Simulation summary

With r2SCAN+U, we obtain for Mn4Sr7O13 in P2_1/c (remark: without LO-TO splitting) a top zone-centre optical mode of 754 cm⁻¹.

With r2SCAN, we obtain for Yb2O2S in P-3m1 (remark: without LO-TO splitting) a top zone-centre optical mode of 471 cm⁻¹.

With r2SCAN, we obtain for BiLaBa2O6 in I4/m (remark: has imaginary modes; without LO-TO splitting) a top zone-centre optical mode of 655 cm⁻¹.

With r2SCAN, we obtain for Sr2PtSbO6 in C2/m (remark: without LO-TO splitting) a top zone-centre optical mode of 762 cm⁻¹.

With r2SCAN, we obtain for AgMgInF6 in P42nm (remark: without LO-TO splitting) a top zone-centre optical mode of 544 cm⁻¹.

Calculations on AlInCl4 in Pnma with r2SCAN+rVV10 (remark: has imaginary modes; without LO-TO splitting) yield a top zone-centre optical mode of 518 cm⁻¹.

With r2SCAN, we obtain for low-BaSi2O5 (remark: without LO-TO splitting) a top zone-centre optical mode of 1174 cm⁻¹.

With r2SCAN, we obtain for Ca2P2O7·2H2O in P-1 (remark: without LO-TO splitting) a top zone-centre optical mode of 3494 cm⁻¹.

With r2SCAN, we obtain for Ag3Ca5 in I4/mcm (remark: has imaginary modes; without LO-TO splitting) a top zone-centre optical mode of 188 cm⁻¹.

With r2SCAN, we obtain for sarcopside-type Mg3P2O8 (remark: without LO-TO splitting) a top zone-centre optical mode of 1170 cm⁻¹.

With r2SCAN, we obtain for AlSiP in P3m1 (remark: without LO-TO splitting) a top zone-centre optical mode of 499 cm⁻¹.

Calculations on Mg2GaSbO6 in R3 with r2SCAN (remark: without LO-TO splitting) yield a top zone-centre optical mode of 718 cm⁻¹.